Computed values

Formula; Case; Method; Cl–P nearest-neighbour bond length for charge +1 [Å]; Cl–In nearest-neighbour bond length for charge -1 [Å]
InP; interstitial chlorine atom (Cl_i); DD-RSH-CAM; 2.17; 2.58